Within DFT (PBEsol), In<sub>2</sub>AlNSb<sub>2</sub> [No. 119] (remark: doubtful: the cell is unstable against strain in DFT) is found to have an elastic constant C11 of 58.22 GPa, an elastic constant C12 of 77.75 GPa, an elastic constant C13 of 55.74 GPa, an elastic constant C33 of 71.66 GPa and an elastic constant C44 of 22.58 GPa.
Mg<sub>2</sub>Cu<sub>3</sub>Sb [No. 164] was studied in PET-MAD-S 1.6 (machine-learned potential), where its elastic constant C11 equals 128.6 GPa, its elastic constant C12 equals 68.14 GPa, its elastic constant C13 equals 50.13 GPa, its elastic constant C33 equals 115.5 GPa and its elastic constant C44 equals 13.05 GPa.
Within PET-OMAD-S+D3(BJ) (machine-learned potential), RbICl<sub>2</sub> [No. 194] is found to have an elastic constant C11 of 7.86 GPa, an elastic constant C12 of 13.80 GPa, an elastic constant C13 of 10.39 GPa, an elastic constant C33 of 26.84 GPa and an elastic constant C44 of -15.37 GPa.
Within DFT (PBEsol), MgHg<sub>3</sub>O<sub>4</sub> [No. 215] (remark: doubtful: the cell is unstable against strain in DFT) is found to have an elastic constant C11 of 107.8 GPa, an elastic constant C12 of 96.12 GPa and an elastic constant C44 of -37.50 GPa.
Within PET-OMat-S (machine-learned potential), Ca<sub>2</sub>PtInN [No. 123] is found to have an elastic constant C11 of 82.43 GPa, an elastic constant C12 of 8.26 GPa, an elastic constant C13 of 67.88 GPa, an elastic constant C33 of 208.8 GPa and an elastic constant C44 of 39.99 GPa.
ScNb<sub>4</sub>Cu [No. 123] was studied in DFT (PBEsol) (remark: doubtful: the cell is unstable against strain in DFT), where its elastic constant C11 equals 210.3 GPa, its elastic constant C12 equals 111.9 GPa, its elastic constant C13 equals 107.4 GPa, its elastic constant C33 equals 232.3 GPa and its elastic constant C44 equals 36.52 GPa.
RbNa2CuO2 [I4/mmm] was studied in AM05, where its elastic constant C11 equals 73.56 GPa, its elastic constant C12 equals 18.25 GPa, its elastic constant C13 equals 34.77 GPa, its elastic constant C33 equals 48.39 GPa and its elastic constant C44 equals 3.48 GPa.
Within DFT (PBEsol), Ru<sub>5</sub>Ge [No. 164] (remark: doubtful: the cell is unstable against strain in DFT) is found to have an elastic constant C11 of 390.6 GPa, an elastic constant C12 of 346.1 GPa, an elastic constant C13 of 147.5 GPa, an elastic constant C33 of 505.3 GPa and an elastic constant C44 of 29.29 GPa.
Within PET-OMat-S (machine-learned potential), Ir<sub>2</sub>Si [No. 189] is found to have an elastic constant C11 of 222.4 GPa, an elastic constant C12 of 360.7 GPa, an elastic constant C13 of 175.6 GPa, an elastic constant C33 of 325.7 GPa and an elastic constant C44 of 105.5 GPa.
Within DFT (PBEsol), ScFe<sub>2</sub>In [No. 225] is found to have an elastic constant C11 of 22.13 GPa, an elastic constant C12 of -4.28 GPa, an elastic constant C44 of 56.67 GPa, a Poisson's ratio (Hill average) of -0.552, a longitudinal speed of sound in a polycrystal of 2.512 km/s and a transverse speed of sound in a polycrystal of 2.068 km/s.
Within SOGGA, K<sub>2</sub>RbPS<sub>4</sub> [No. 121] (remark: doubtful: the cell is unstable against strain in DFT) is found to have an elastic constant C11 of 42.06 GPa, an elastic constant C12 of 9.54 GPa, an elastic constant C13 of 10.61 GPa, an elastic constant C33 of 26.21 GPa and an elastic constant C44 of 2.61 GPa.
Within HSE06 hybrid DFT, Ag<sub>2</sub>SbAlTe<sub>4</sub> [No. 82] (remark: doubtful: the cell is unstable against strain in DFT) is found to have an elastic constant C11 of 47.30 GPa, an elastic constant C12 of 34.18 GPa, an elastic constant C13 of 34.79 GPa, an elastic constant C33 of 49.17 GPa and an elastic constant C44 of -18.24 GPa.
Zr<sub>3</sub>PbO<sub>8</sub> [No. 215] was studied in DFT (PBEsol) (remark: doubtful: the cell is unstable against strain in DFT), where its elastic constant C11 equals 188.3 GPa, its elastic constant C12 equals 232.2 GPa, its elastic constant C44 equals 48.87 GPa, its shear modulus (Hill average) equals 62.15 GPa, its Young's modulus (Hill average) equals 170.1 GPa and its Poisson's ratio (Hill average) equals 0.368.
LaInN [No. 129] was studied in DFT (PBEsol), where its elastic constant C11 equals 37.19 GPa, its elastic constant C12 equals 46.47 GPa, its elastic constant C13 equals 16.44 GPa, its elastic constant C33 equals 25.08 GPa, its elastic constant C44 equals 2.89 GPa and its Drude plasma energy (mean over directions) equals 4.072 eV.
KAuTe [No. 216] was studied in DFT-LDA (remark: doubtful: the cell is unstable against strain in DFT), where its elastic constant C11 equals 80.86 GPa, its elastic constant C12 equals 30.03 GPa and its elastic constant C44 equals -56.03 GPa.
Sr<sub>5</sub>In [No. 155] was studied in DFT (PBEsol) (remark: doubtful: the cell is unstable against strain in DFT), where its elastic constant C11 equals -4.23 GPa, its elastic constant C12 equals 39.86 GPa, its elastic constant C13 equals 5.69 GPa, its elastic constant C33 equals 31.65 GPa and its elastic constant C44 equals -15.96 GPa.
Within SOGGA, FrBiBr<sub>6</sub> [No. 148] is found to have an elastic constant C11 of 17.33 GPa, an elastic constant C12 of 5.78 GPa, an elastic constant C13 of 9.65 GPa, an elastic constant C33 of 32.60 GPa and an elastic constant C44 of -0.58 GPa.
Within DFT (PBEsol), Ag<sub>3</sub>NbS<sub>4</sub> [No. 217] (remark: doubtful: the cell is unstable against strain in DFT) is found to have an elastic constant C11 of 54.28 GPa, an elastic constant C12 of 68.15 GPa, an elastic constant C44 of 10.21 GPa, a shear modulus (Hill average) of 7.08 GPa, a Young's modulus (Hill average) of 20.54 GPa and a Poisson's ratio (Hill average) of 0.451.
Fe<sub>4</sub>Pd<sub>5</sub> [No. 139] was studied in r2SCAN meta-GGA (remark: doubtful: the cell is unstable against strain in DFT), where its elastic constant C11 equals 182.5 GPa, its elastic constant C12 equals 216.4 GPa, its elastic constant C13 equals 150.8 GPa, its elastic constant C33 equals 200.2 GPa and its elastic constant C44 equals -29.60 GPa.
MoTaV2Ge2 [P4mm] was studied in DFT (PBEsol) (remark: doubtful: the cell is unstable against strain in DFT), where its elastic constant C11 equals 193.6 GPa, its elastic constant C12 equals 276.9 GPa, its elastic constant C13 equals 146.4 GPa, its elastic constant C33 equals 365.8 GPa and its elastic constant C44 equals 66.30 GPa.
B<sub>4</sub>NPAs<sub>2</sub> [No. 115] was studied in PET-OMAD-S (machine-learned potential) (remark: doubtful: the cell is unstable against strain in DFT), where its elastic constant C11 equals 345.6 GPa, its elastic constant C12 equals 59.46 GPa, its elastic constant C13 equals 84.02 GPa, its elastic constant C33 equals 337.7 GPa and its elastic constant C44 equals -503.9 GPa.
MnNiCu [No. 107] was studied in DFT (PBEsol) (remark: doubtful: the cell is unstable against strain in DFT), where its elastic constant C11 equals 171.1 GPa, its elastic constant C12 equals 209.9 GPa, its elastic constant C13 equals 145.4 GPa, its elastic constant C33 equals 220.7 GPa and its elastic constant C44 equals 115.7 GPa.
YAlAs<sub>2</sub> [No. 156] was studied in DFT (PBEsol) (remark: doubtful: the cell is unstable against strain in DFT), where its elastic constant C11 equals 74.00 GPa, its elastic constant C12 equals 38.54 GPa, its elastic constant C13 equals 45.36 GPa, its elastic constant C33 equals 95.68 GPa and its elastic constant C44 equals -5.42 GPa.
Within MACE-MPA-0 (machine-learned potential), Al2Zr2O7 [Fd-3m] is found to have an elastic constant C11 of 284.7 GPa, an elastic constant C12 of 57.36 GPa and an elastic constant C44 of -27.24 GPa.
PbZn<sub>3</sub>S<sub>2</sub>Te<sub>2</sub> [No. 160] was studied in PET-OMat-S (machine-learned potential), where its elastic constant C11 equals 53.59 GPa, its elastic constant C12 equals 35.10 GPa, its elastic constant C13 equals 27.22 GPa, its elastic constant C33 equals 63.69 GPa and its elastic constant C44 equals -44.51 GPa.
Within DFT (PBEsol), Co<sub>4</sub>FeRu<sub>3</sub> [No. 229] (remark: doubtful: the cell is unstable against strain in DFT) is found to have an elastic constant C11 of 222.4 GPa, an elastic constant C12 of 257.8 GPa and an elastic constant C44 of 147.9 GPa.
Within PET-OMat-S (machine-learned potential), Ti3Mo2Zn [P4/mmm] is found to have an elastic constant C11 of 179.5 GPa, an elastic constant C12 of 119.3 GPa, an elastic constant C13 of 107.1 GPa, an elastic constant C33 of 161.1 GPa and an elastic constant C44 of -10.12 GPa.
Rb2MgSnSe4 [I-4] was studied in DFT (PBEsol) (remark: doubtful: the cell is unstable against strain in DFT), where its elastic constant C11 equals 51.16 GPa, its elastic constant C12 equals 18.97 GPa, its elastic constant C13 equals 14.06 GPa, its elastic constant C33 equals 18.77 GPa and its elastic constant C44 equals 8.09 GPa.
BaCu<sub>2</sub>SiS<sub>4</sub> [No. 121] was studied in PET-MAD-S 1.6 (machine-learned potential), where its elastic constant C11 equals 64.14 GPa, its elastic constant C12 equals 93.91 GPa, its elastic constant C13 equals 46.51 GPa, its elastic constant C33 equals 67.24 GPa and its elastic constant C44 equals 22.38 GPa.
Within DFT (PBEsol), CaSiAs<sub>2</sub> [No. 122] (remark: doubtful: the cell is unstable against strain in DFT) is found to have an elastic constant C11 of 123.9 GPa, an elastic constant C12 of 49.69 GPa, an elastic constant C13 of 35.28 GPa, an elastic constant C33 of 41.08 GPa and an elastic constant C44 of 15.73 GPa.
PdCu<sub>2</sub>Al [No. 216] was studied in EAM (force field), where its elastic constant C11 equals 90.72 GPa, its elastic constant C12 equals 114.4 GPa and its elastic constant C44 equals 56.21 GPa.
Within SevenNet-0 (machine-learned potential), ScWN3 [R3c] (remark: doubtful: the cell is unstable against strain in DFT) is found to have an elastic constant C11 of 217.2 GPa, an elastic constant C12 of 144.3 GPa, an elastic constant C13 of 97.57 GPa, an elastic constant C33 of 206.5 GPa and an elastic constant C44 of 12.22 GPa.